1. triclinic C₇H₁₂ClCuN₅O₆ (P1̄, no. 2): r²SCAN+rVV10 N 2p electron count per atom (filled states) 3.4, VBM-referenced center of mass of the occupied N 2p partial DOS -5.73 eV, H 1s electron count per atom (filled states) 0.5, VBM-referenced center of mass of the occupied H 1s partial DOS -6.96 eV, Cl 3p electron count per atom (filled states) 5.6, VBM-referenced center of mass of the occupied Cl 3p partial DOS -2.24 eV
2. orthorhombic La₂Ga₃Ge₄ (lanthanum gallium germanide) (Cmce, no. 64): r2SCAN Ga 4p electron count per atom (filled states) 1.8, centre of gravity of the occupied Ga 4p states with respect to the Fermi energy -4.42 eV, Ge 4s electron count per atom (filled states) 1.4, centre of gravity of the occupied Ge 4s states with respect to the Fermi energy -8.32 eV, Ge 4p electron count per atom (filled states) 2.7, centre of gravity of the occupied Ge 4p states with respect to the Fermi energy -2.95 eV